With optB88-vdW//r²SCAN+rVV10, we obtain for the reaction HBpin → C6H12BO2* + H* (by C-H scission; HBpin = pinacolborane) on pristine Ru(0001) (1.01 nm² surface unit cell) (remark: r2SCAN+rVV10 missed its lab check on barriers; other bonds change too) a transition-state energy (relative to the separated reactants) of -0.79 eV and a largest barrier from a minimum on the path itself of 0.67 eV.